Simulation summary

formula & functional & result \\
\hline
As in place of one Co atom 3.8 Å below the Co/Si-terminated CoSi2(110) surface & rev-vdW-DF2 & As height above the topmost atoms of the clean surface -3.65 Å; off-center displacement of As 0.14 Å; nearest As–Si separation 2.54 Å; Bader effective charge of As -0.96 e; maximum host-atom displacement Δr$_{max}$ 0.43 Å \\
As in place of one Nb atom 4.6 Å below the Nb(110) surface & rev-vdW-DF2 & As height above the topmost atoms of the clean surface -4.58 Å; off-center displacement of As 0.01 Å; nearest As–Nb separation 2.85 Å; Bader effective charge of As -1.06 e; maximum host-atom displacement Δr$_{max}$ 0.06 Å \\